DFT results

| Crystal | Functional | Shortest Al–Co bond length between adsorbate and surface [Å] | Nearest-neighbour distance from adsorbate Al to surface Al [Å] | Shortest C–Co bond length between adsorbate and surface [Å] | Shortest C–Al bond length between adsorbate and surface [Å] | max. C-C bond length (adsorbate) [Å] | Al–C bond distance in the adsorbate [Å] |
|---|---|---|---|---|---|---|---|
| Al(N(CH3)2)(EtCp) adsorbed on Al/Co-terminated CoAl(110) | rev-vdW-DF2 | 2.39 | 2.54 | 2.06 | 2.31 | 1.53 | 2.20 |